* V_O with 2 added H near the a-ZrO2/a-Al2O3 interface, distance from interface 1 into the amorphous Al2O3: 0.1 Å: DFT-HSE06 (remark: one site in one model; a metastable level; this method missed its lab check) +1/0 trap level above the valence band edge of amorphous ZrO2 2.70 eV